Simulation summary

Calculations on the reaction Al* + 3 F* + 3 Sn(acac)2(g) → Al(acac)3(g) + 3 SnF(acac)(g) at the added Al atom (originally bonded to 5 F) on α-AlF3(01-12) decorated with a single added AlF3 unit (1.92 nm² supercell) with rev-vdW-DF2//r²SCAN+rVV10 (remark: r2SCAN+rVV10 missed its lab check on which materials etch) yield an energy of the overall reaction per atom removed of 1.16 eV.
Calculations on the reaction Al* + 3 F* + Si(CH3)3(OCH3)(g) → Al vacancy + AlF2(OCH3)(g) + SiF(CH3)3(g) at a top Al atom (originally bonded to 2 O and 2 F) on F-covered amorphous Al2O3 (7.2 F atoms/nm²) (1.11 nm² supercell) with ωB97M-V//r²SCAN+rVV10 (remark: r2SCAN+rVV10 missed its lab check on which materials etch; one patch of a glass that a learned potential made; the surface is metastable, as it has a lower form) yield an energy of the overall reaction per atom removed of 3.10 eV.